With r2SCAN+rVV10, we obtain for BaRu2Sb2 in I4/mmm a net spin moment of 0.00 μB/atom.
Calculations on a (113) slab of Cs2Zn5O6 in F222 with r2SCAN+rVV10 (remark: perhaps lowered by a distortion) yield a surface energy per unit area of 0.52 J m⁻².
With vdW-DF-cx, we obtain for LaCI in C2/m an E_exf per unit area of 14.6 meV Å⁻².
Calculations on TlGaF4 in C2/c with DD-r2SCANH with spin-orbit coupling yield a computed Eg of 6.63 eV.
Calculations on TlCuHfS3 in Cmcm with HSE06 yield a computed Eg of 1.74 eV.
Calculations on 400 °C-annealed InAs with a GaAs content of 47% and zinc doping of 10^19.3 cm⁻³ (growth conditions: 500 °C, anion share 0.85, 10^−1 bar hydrogen) with VASP (PBEsol with hybrid band edges) yield a common logarithm of the number of holes per cubic centimeter of 19.25, an EA − EV of 0.0190 eV, a decimal logarithm of the compensation charge density in cm⁻³ of 17.95, a base-10 logarithm of the equilibrium solubility in cm⁻³ of 19.29 and a dopant supersaturation of 0.00330 eV.
With r2SCAN+rVV10, we obtain for YMgI5 in I4/m an enthalpy of formation of -1.36 eV/atom.
Calculations on NbZnGa in I4_1/amd with PBE yield a density ρ of 7.94 g cm⁻³, an energy relative to competing phases of 11 meV/atom, an atomization energy per atom of 3.82 eV/atom and a density of states at the Fermi level of 0.36 per eV per atom.
Calculations on ilmenite NaBiO3 in R-3 with HSE06 yield a computed Eg of 2.69 eV. Experimentally, it has a band gap of 2.53 eV.
Calculations on Be-doped GaAs (10^15.5 cm⁻³) grown at 600 °C with an anion share of 0.5 with our DFT code (r2SCAN) yield a common logarithm of the number of holes per cubic centimeter of 15.50 and a dopant supersaturation of -1.44 eV.
With r2SCAN, we obtain for HoZrN2 in R-3m a cell volume per atom of 13.0 Å³ per atom.
Calculations on KNaBa2V2O8 in P-3m1 with r2SCAN yield a clamped-ion permittivity ε∞ computed with the r2SCAN functional of 3.23.
With r2SCAN+rVV10, we obtain for Cs2HgI4 in P2_1/m an enthalpy of formation of -1.20 eV/atom.
Calculations on BaMgHg2S4 in I222 with r2SCAN+rVV10 yield a net spin moment of 0.00 μB/atom.
Calculations on ZrGeSi in Cmcm (spin-unpolarized) with r2SCAN yield a density ρ of 6.06 g cm⁻³, an atomization energy per atom of 5.37 eV/atom and a density of states at the Fermi level of 0.215 per eV per atom.
With r2SCAN, we obtain for Ca3PH2Br in P4/mmm a cell volume per atom of 24.9 Å³ per atom.